Calculated properties

Ge-centred dangling bond with Si₂Ge back-bonds near the SiO2/Si0.5Ge0.5(001) interface with Si0.5Ge0.5 at its own relaxed lattice constant, 0.5 Å into the Si0.5Ge0.5 from interface 2, total charge +1, reaction: Ge-H + H in a bond of the channel → bare Ge + H2 | HISS (remark: one path at one site in one model; the same calculation in HSE06 missed its lab check) | saddle-point energy referenced to the lone neutral dangling bond, a free H2 molecule and a hole at the Si0.5Ge0.5 VBM: 1.03 eV | energy of the final configuration relative to an isolated uncharged dangling bond, H2 in vacuum and a hole at the valence-band maximum of Si0.5Ge0.5: 0.19 eV
amorphous oxide with a metal composition of In:Ga:Zn = 2:3:1, In atom (neighbours O at 2.09, 2.13, 2.16 and 2.45 Å; H at 1.74 Å; nearest metal Zn at 3.29 Å; 1.74 Å from the defect) at interstitial H (charge -1; as H on metal; nearest metals In at 1.7 Å, Zn at 2.7 Å, Zn at 2.9 Å, Ga at 3.3 Å and Ga at 3.8 Å) | LAK on r2SCAN geometries (remark: such values missed their lab check, which had only other elements; a learned potential made the glass; usually not the lowest form at this charge; includes a lasting rearrangement of the glass) | ¹¹⁵In nuclear quadrupole coupling constant (C_Q): -379 MHz | η (EFG): 0.18
gaseous Ir(OH)3, name: trihydroxoiridium | binary-encounter-Bethe (BEB) theory on G0W0 levels//ωB97X-D3(BJ) (remark: not checked against measurements) | maximum total ionisation cross section by electron impact: 13.0 Å² | energy of the electron-impact ionisation cross-section maximum: 83 eV
amorphous oxide with a metal composition of In:Ga:Zn = 1:2:1, O atom (neighbours Ga at 1.85 Å (which has 4 O), In at 2.12 Å (5 O), In at 2.12 Å (4 O); 3.14 Å from the defect) at an O vacancy holding one H (charge +1; as H on metal; the missing O was bonded to 2 In and 1 Ga; nearest metals Ga at 1.9 Å, In at 2.3 Å, In at 2.3 Å, Zn at 3.0 Å and In at 3.7 Å) | LAK ΔSCF on r2SCAN geometries (remark: not checked against measurements; a learned potential made the glass; without the cell's charged background, about 0.2 eV higher per unit of positive charge) | O 1s chemical shift in binding energy, referenced to the average of all O sites in the defect-free film: 0.05 eV
non-crystalline Ta2O5 carrying 4.7 OH per nm² of surface, surface O atom (bonded to H and Ta, and to Ti of the adsorbate; donating an H bond to O; 1.1 Å below the adsorbate-free surface's top heavy atom) beside the adsorbed product of the step O-Ti(OiPr)3* + H2O → O-Ti(OH)(OiPr)2* + iPrOH (earlier: Ti(OiPr)4 binds at O-H and loses OiPr as iPrOH), surface concentration Γ = 0.79 nm⁻² | r2SCAN on r2SCAN+rVV10 geometries (remark: one small patch, and a learned potential made the glass; the surface is metastable, as it has a lower form; the product may have lower forms) | ground-state Bader charge of O: -1.30 e | q_Bader(O) with the core hole (hole charge included): -0.83 e
gas-phase conversion of RhClF5 to RhCl2F4 via protonolysis by HCl with release of HF | transition-state theory with Eckart tunneling on ωB97M-V//ωB97X-D3(BJ) (remark: this method missed its lab check on rates; in ωB97M-V at 300 °C it's limited by collisions, so only an upper bound; overstated, as the saddle lies below the reactants; another path may be far faster) | log10 per-collision reaction probability (HPL, 100 °C): 0.0 | log10 per-collision reaction probability (HPL, 200 °C): -0.1 | log10 per-collision reaction probability (HPL, 300 °C): -0.2 | log10 per-collision reaction probability (HPL, 400 °C): -0.5
unsupported (110) nanosheet comprising 6 cationic layers of t-HfO2 (P42/nmc), indexing cell 3.6 Å × 3.6 Å × 5.2 Å, O-to-NH substitution density of 1 per 26 Å² per side | HSE06 on r2SCAN+rVV10 geometries (remark: not checked against measurements; the film left that phase as it relaxed, and what it became depends on the search; the bare film was held to its symmetry) | total-energy change per substitution of NH for O on the bare film, with uptake of NH3 and release of H2O (negative when energetically favoured): -0.320 eV
reaction Si(SiH3)(OH)2-SiH3 + OH⁻ (Si-Si cleavage, aqueous, Si cluster model), 4 extra explicit H2O, [etchant] = 1 M, associative pathway | PBE0-D3(BJ)/SMD//B3LYP-D4 (remark: this method missed its lab check; the change with temperature is unreliable) | log10 of the Eyring rate constant per bond (s⁻¹) at 80 °C and 1 M etchant: 3.4
the gas-phase dissociation LaCl3(PMe3)⁻ → LaCl3⁻ + PMe3 | ωB97M-V//ωB97X-D3(BJ) (remark: not checked against measurements) | dissociation energy (T = 0 K): 0.54 eV
Hf_Zr in a-Cu50Zr50, arithmetic mean over sites | PBEsol on r2SCAN geometries (remark: not checked against measurements; a learned potential made the glass; only 1 site gave a value; sites were chosen for an easy hop of the host's atom) | E_b(solute–V_Zr), neighbouring pair, positive for attraction: -0.09 eV | jump barrier into an adjacent zirconium vacancy: 0.37 eV
Co(iPr-dad)2 adsorbed on Co/Si-terminated CoSi(100) precovered with 3.8 I per nm², 1.56 nm² cell, iPr-dad: 1,4-diisopropyl-1,4-diazabutadiene | optB88-vdW//rev-vdW-DF2 (remark: the same calculation in rev-vdW-DF2 missed its lab check on clean surfaces; the search may have missed a lower arrangement of the layer) | energy of adsorption (negative = exothermic): -2.69 eV
a single Pd adatom on Cu(100) | r2SCAN+rVV10 | closest Cu separation at the energetically most favourable adsorption site: 2.47 Å | z_ad − z_top(clean) at the lowest-energy site: 1.68 Å | Bader charge at the preferred adsorption site: -0.28 e | adatom spin moment magnitude (Hirshfeld) at the preferred adsorption site: 0.00 μB
Ge dangling bond (backed by two Ge and one Si) with added SH near the interface of SiO2 on relaxed Si0.25Ge0.75(001), distance from interface 2 into the Si0.25Ge0.75: 0.5 Å | HSE06 (remark: one site in one model; the site was built around H, so may be tight; a lower structure may be missing; its depth differs with its charge; not checked against measurements) | passivation reaction energy (negative if exothermic) exchanging atoms with orthorhombic S8 and H2 molecules (Fermi level at mid-gap of Si0.25Ge0.75): -0.61 eV | H2S-based passivation reaction energy with 1/2 H2 by-product (negative if exothermic), Fermi energy at mid-gap of Si0.25Ge0.75: -0.18 eV
monoclinic ZrO2 [P21/c], Ca on Zr's site next to Hf on Zr's site, charge -2, atom: O with 2 Zr at 2.11 to 2.19 Å, 1 Hf at 2.14 Å and 1 Ca at 2.29 Å, 2.1 Å from the defect | r2SCAN ΔSCF (remark: such values missed their lab check) | oxygen 1s core-electron binding energy minus its value at the same site in the defect-free lattice: -0.62 eV | ΔE_B(O 1s) relative to the perfect-crystal O site average: -0.40 eV | initial-state component of the oxygen 1s XPS chemical shift, referenced to the same crystallographic site in the defect-free host: -0.72 eV | ΔE_B(O 1s) due to final-state effects (vs. the same site in the pristine host): 0.10 eV
Mg-doped AlSb (F-43m, 5.4×10²⁰ cm⁻³, 3.12% of Al sites substituted), periodic dopant array, charge state q = 0, cell fixed to the undoped r2SCAN+rVV10 lattice, no SOC | HSE06 on r2SCAN geometries (remark: this method missed its lab check) | calculated ΔE_g on doping (host-like band edges): -0.040 eV
P-4m2 phase of Si3Ge in which lead substitutes for 4.17% of the silicon atoms (1.5×10²¹ dopants per cm³), ordered alloy, periodic neutral dopants, site beside 2 Si and 2 Ge, undoped r2SCAN lattice, site symmetry mm2, no SOC | r2SCAN (remark: the same calculation in HSE06 missed its lab check; another form is close in energy, and other methods may prefer it) | calculated ΔE_g on doping (host-like band edges): -0.086 eV
the aqueous reaction H2O2 + Zn(OH)(TeH)(H2O)2 → H2O + Zn(OH)(OTeH)(H2O)2, undissociated molecules at 1 mol/L in pure water, no explicit solvent | ωB97M-V/C-PCM//B3LYP-D4 (remark: checked against only a few measurements) | ΔG of reaction (25 °C): -168.6 kJ/mol
amorphous Ga-Zn mixed oxide with a molar Ga-to-Zn ratio of 5:1, O atom (bonded to 3 Ga; 3.57 Å from the defect) at an O vacancy (charge +2; the missing O was bonded to 3 Ga; nearest metals Ga at 2.0 Å, Ga at 2.2 Å, Ga at 2.2 Å, Ga at 3.1 Å and Ga at 3.6 Å) | r2SCAN (remark: not checked against measurements; a learned potential made the glass; without the cell's charged background, about 0.2 eV higher per unit of positive charge; with the core hole its sign may differ) | O 1s BE shift (initial state only) vs. mean O BE of the defect-free film: 0.46 eV | initial-state ΔBE(O 1s) vs. the same atom without the defect: 1.03 eV
rutile SnO2 [P42/mnm], Hf migration by the interstitial mechanism, path: the lowest for long-range travel along one line, charge +4 | PBEsol (remark: not checked against measurements) | diffusion energy barrier: 1.10 eV | ΔV_m (> 0 if the migration barrier rises under compression): 2.1 Å^3 | rate of change of the diffusion barrier with equibiaxial tensile strain in the (001) plane: -140 meV/% | change in migration barrier per unit tensile strain, uniaxial stress along [100]: -27 meV/%
hydroxylated α-cristobalite SiO2(101) (single silanols, 4.9 OH/nm²), reaction O-SiH2(NEt2)* + OH → O-SiH2(NEtCHMe)* + H2O (hydrogen abstraction by a radical; following O-H* + SiH2(NEt2)2 → O-SiH2(NEt2)* + HNEt2; the grafted Si is bonded to one O of the surface), 1.63 nm² supercell | r2SCAN+rVV10 | outward dipole moment change Δμ per cell after the reaction step, relative to the surface before it, excluding any gas-phase product: -0.12 e Å
the gas-phase dissociation B(NMe2)⁺ → B + NMe2⁺ (rearranged) | ωB97M-V//ωB97X-D3(BJ) (remark: not checked against measurements) | dissociation energy (T = 0 K): 2.58 eV
Si–N bond cleavage in the silicon nitride cluster model Si(NHSiH3)2(NH2)-NHSiH3 by two HF molecules in aqueous solution, reactants plus 3 explicit H2O, preformed etchant complex conc. 1 M, associative mechanism | ωB97M-V/SMD//B3LYP-D4 (remark: this method missed its lab check; ωB97M-V's Si-N barriers are far below those from measured etch rates) | Gibbs free energy barrier at 25 °C (largest rise from the reactants or any preceding minimum): 34.4 kJ/mol | lg(k/s⁻¹) per bond from Eyring theory at 25 °C and c(preassociated etchant) = 1 mol/L: 6.8
bare (110)-oriented RuAl surface, ordered monolayer of the alkyne C14H26 (R-C≡CH → RCC* + ½ H2, R = dodecyl), Γ = 3.99 molecules nm⁻², 1/cell | optB88-vdW on rev-vdW-DF2 geometries (remark: this kind of calculation missed its lab check; r2SCAN+rVV10's magnetism here may be an artefact; such changes were mostly too negative; noisy by about 0.05 eV) | work function change upon coating: -0.70 eV
amorphous In-Ga mixed oxide with a molar In-to-Ga ratio of 3:1, H atom (of a hydroxyl; nearest O at 0.971 and 2.57 Å; its O has In at 2.18 Å (which has 6 O), In at 2.20 Å (5 O), In at 2.33 Å (6 O)) at interstitial H (charge +1; as a hydroxyl; nearest metals In at 2.7 Å, In at 2.7 Å, In at 2.8 Å, Ga at 3.1 Å and In at 3.5 Å) | r2SCAN (remark: such values missed their lab check, which had only other elements; a learned potential made the glass) | ²H NMR quadrupolar coupling parameter C_Q: 0.286 MHz | η (EFG): 0.03
single In adatom on free-standing monolayer h-BN with one B monovacancy under 4% biaxial tensile strain, adsorption configuration, supercell of 71 atoms excluding the adatom | r2SCAN+rVV10 | E_HOMO − E_vac (atom side): -5.83 eV | LUMO energy relative to the vacuum level on the atom's side: -3.16 eV
SnF4(001), reaction SnH* + F* + SiH4(g) → SnH2* + SiH3F(g) at a top Sn atom (originally bonded to 6 F), 1.65 nm² cell | rev-vdW-DF2//r2SCAN+rVV10 (remark: not checked against measurements; a state may be metastable) | ΔE_rxn for the ligand-uptake step: -0.74 eV
Janus monolayer of SnS-type Pb2SSe with the PbS half above and the PbSe half below, paraelectric reference structure, lattice constants of the ferroelectric phase | r2SCAN+rVV10 (remark: not checked against measurements) | energy difference ΔE relative to the polar phase: 3.08 meV per 4-atom cell
decomposition of adsorbed C2H5 to adsorbed CH3 and adsorbed CH2 on Co/Si-terminated CoSi2(110) | RPBE//rev-vdW-DF2 (remark: not checked against measurements) | reaction energy at infinite separation of the adsorbed species: -0.12 eV
zinc-blende Si0.5Ge0.5, mercury at the silicon position (HgSi), an ordered alloy, charge -1, spin 1/2, about Cs symmetry, nucleus: Ge with 4 Si at 2.39 to 2.40 Å, 3.82 Å from the atom with the most spin | r2SCAN on HSE06 geometries (remark: sensitive to the k-mesh) | integrated spin magnetization in the atom's Voronoi volume: 0.028 electrons
polar orthorhombic HfO2 (space group Pca2_1) with 6.25% of the cations replaced by Ca and 12.5% by Ta, zero stress, single Hf26Ta4Ca2O64 SQS cell, homogeneous polarization switching with polar and spacer layers interchanged | PBEsol (remark: not checked against measurements) | energy barrier to polarisation reversal, ΔE_b: 66.9 meV per formula unit | E_reversed − E_initial (dopants fixed in place): 4.0 meV per formula unit | ferroelectric polarization P_s along c, half of the total reversal 2P_s: 53.6 μC cm⁻²
wurtzite aluminium nitride [P63mc, no. 186], pair made of sulfur at the nitrogen position and germanium at the aluminum position (SN–GeAl), charge +1, spin 1/2, about Cs symmetry, nucleus: Al with 4 N at 1.89 to 1.90 Å, 3.33 Å from the atom with the most spin | HSE06 (remark: this charge is never the stable one) | ²⁷Al quadrupolar coupling constant: 1.33 MHz | quadrupole asymmetry parameter: 0.20 | integrated spin magnetization in the atom's Voronoi volume: 0.014 electrons | atomic s spin population ρ_s (PAW sphere): 0.004 electrons | spin-up minus spin-down p occupation in the atom's PAW sphere: 0.005 electrons | d-projected spin magnetization within the atom's PAW sphere: 0.001 electrons
ruthenium monosilicide [Pm-3m, no. 221], scandium diffusion by exchange with a vacancy, Si-substitutional, in a pair with V_Si, rich limits at Δμ_i = 0 or zero vacancy formation energy, whichever is reached first, without other compounds | optB86b-vdW on r2SCAN geometries (remark: the same calculation in r2SCAN missed its lab check; diffusion in real samples may be far faster) | activation energy for diffusion including vacancy formation in the ruthenium-rich limit: 3.19 eV | activation energy for diffusion including vacancy formation in the silicon-rich limit: 3.79 eV